Computed values

* D022 VAl3, -0.5% biaxial strain in the (110) plane: WC average DOS within approximately ±0.2 eV of the Fermi level 0.247 states/eV per atom, mean Fermi speed 2.003 10⁵ m/s
* TaTiPd4Zn2 (Cmmm, #65): DFT-HSE06 theoretical E_gap 0.00 eV
* MgLu3O (Pm-3m), +1% biaxial strain in the (111) plane: DFT-r2SCAN average DOS within approximately ±0.2 eV of the Fermi level 0.492 states/eV per atom, E_strain 2.333 meV atom⁻¹, mean in-plane normal stress in the tension-positive convention 1.805 GPa
* GeHfO4 (C2221, #20): DFT-HSE06 conduction-band effective mass 0.66 m₀
* LaZrCu2Ga2 (P-6m2): DFT-PBEsol B_0 97 GPa
* AlSbO3 (R3m): mBJ theoretical E_gap 4.01 eV
* CsRb5Au2Br4 (C2/m, #12), -0.5% biaxial strain in the (001) plane: BEEF-vdW theoretical min. direct gap 3.276 eV
* In3GaSe3S (Cm, #8): PBEsol+D3(BJ) average volume per atom 26.3 A^3/atom
* Hf2NbBi (P4/mmm, #123): DFT-r2SCAN E_f -0.16 eV atom⁻¹
* SrSc3Zn2 (P4/mmm): DFT-PBEsol E_f -0.11 eV atom⁻¹
* 3R-CuAlO2, +1.5% biaxial strain in the (10-10) plane, other dimensions held: rigid-ion Morse (force field) E_strain 7.548 meV atom⁻¹, mean in-plane normal stress in the tension-positive convention 7.817 GPa
* Hf2PtSe3Te3 (Cm, #8), -1% uniaxial strain along [010]: rVV10 lowest optical phonon frequency at Γ (imaginary shown as negative) 39.97 cm-1
* Mg3SnSe4 (P4/mmm, #123): DFT-PBEsol (remark: without LO-TO splitting) ω_max(Γ) 253 cm-1
* CdPb3Se3Te (R3m, #160): DFT-PBEsol static dielectric constant κ 26.6
* CuAgCdSnS4 (I-4, #82): GAM B_0 47 GPa
* Mg2Sc2Ni (I4/mmm, #139): DFT-PBEsol average DOS within approximately ±0.2 eV of the Fermi level 0.559 states/eV per atom, Hill shear modulus 34.66 GPa, VRH-averaged elastic modulus E 87.27 GPa, C11 134.2 GPa, C12 21.94 GPa, C13 44.66 GPa